At the PBE0-D3(BJ)//ωB97X-D3(BJ) level, the gas-phase dissociative ionization e⁻ + AlCl(NEtMe) → AlCl⁺ + NEtMe + 2 e⁻ (remark: not checked against measurements) shows a thermochemical threshold energy at 0 K of 11.03 eV.
At the ωB97M-V//ωB97X-D3(BJ) level, the SbO⁺ + O + 2e⁻ channel in electron ionization of gaseous SbO2 (remark: not checked against measurements) shows a thermochemical threshold energy at 0 K of 11.15 eV.
At the ωB97M-V//ωB97X-D3(BJ) level, the reaction VF5(g) + e⁻ → VF4⁺(g) + F⁻(g) + e⁻ (remark: not checked against measurements) shows a thermochemical threshold energy at 0 K of 9.78 eV.
At the B2GP-PLYP-D3(BJ)//ωB97X-D3(BJ) level, the H-loss channel forming CHCl⁻ in DEA to gaseous CH2Cl (remark: not checked against measurements) shows a thermochemical threshold energy at 0 K of 3.14 eV.
At the PBE0-D3(BJ)//ωB97X-D3(BJ) level, the gas-phase dissociative ionization e⁻ + TiCpBr → TiBr⁺ + Cp + 2 e⁻ (remark: not checked against measurements) shows a thermochemical threshold energy at 0 K of 11.58 eV.
At the B2GP-PLYP-D3(BJ)//ωB97X-D3(BJ) level, the gas-phase dissociative ionization e⁻ + ZrPhCl3 → ZrPhCl2 + Cl⁺ + 2 e⁻ (remark: not checked against measurements) shows a thermochemical threshold energy at 0 K of 18.03 eV.
At the CCSD(T)//ωB97X-D3(BJ) level, dissociative ionization of gaseous CH2OH by electron impact to give CH2 + OH⁺ + 2 e⁻ (parent molecule: hydroxymethyl radical) (remark: not checked against measurements) shows a thermochemical threshold energy at 0 K of 17.41 eV.
According to CCSD(T)//ωB97X-D3(BJ), the gas-phase dissociative ionization e⁻ + InH2(NH3) → InH2 + NH3⁺ + 2 e⁻ (remark: not checked against measurements) has a thermochemical threshold energy at 0 K of 10.73 eV.
At the r2SCAN-D4//ωB97X-D3(BJ) level, the process SnFI2(g) + e⁻ → SnFI(g) + I⁺(g) + 2e⁻ (remark: not checked against measurements) shows a thermochemical threshold energy at 0 K of 11.40 eV.
At the r2SCAN-D4//ωB97X-D3(BJ) level, the gas-phase dissociative ionization e⁻ + MoO2(NMe2)2 → MoO2(NMe2)⁺ + NMe2 + 2 e⁻ (remark: not checked against measurements) shows a thermochemical threshold energy at 0 K of 11.12 eV.
According to ωB97M-V//ωB97X-D3(BJ), the gas-phase dissociative electron attachment e⁻ + Si(NH2)(OMe)2 → Si(OMe)2 + NH2⁻ (remark: not checked against measurements) has a thermochemical threshold energy at 0 K of 1.62 eV.
According to PBE0-D3(BJ)//ωB97X-D3(BJ), electron ionization of gaseous MgF with loss of a neutral fluorine atom to leave Mg⁺ + 2e⁻ (remark: not checked against measurements) has a thermochemical threshold energy at 0 K of 11.98 eV.
At the PBE0-D3(BJ)//ωB97X-D3(BJ) level, the gas-phase dissociative ionization e⁻ + EtCOOH → C2H5⁺ + HOCO + 2 e⁻ (parent molecule: propionic acid) shows a thermochemical threshold energy at 0 K of 12.07 eV.
According to ωB97M-V//ωB97X-D3(BJ), the gas-phase dissociative electron attachment e⁻ + AlCl2(OiPr) → AlCl(OiPr)⁻ + Cl (remark: not checked against measurements) has a thermochemical threshold energy at 0 K of 3.03 eV.
At the B2GP-PLYP-D3(BJ)//ωB97X-D3(BJ) level, dissociative electron attachment to gas-phase WCl4(NH2) producing WCl4⁻ and NH2 (remark: not checked against measurements) shows a thermochemical threshold energy at 0 K of 1.13 eV.
According to r2SCAN-D4//ωB97X-D3(BJ), the gas-phase dissociative electron attachment e⁻ + Zn(OSiMe3) → Zn + OSiMe3⁻ (remark: not checked against measurements) has a thermochemical threshold energy at 0 K of -0.71 eV.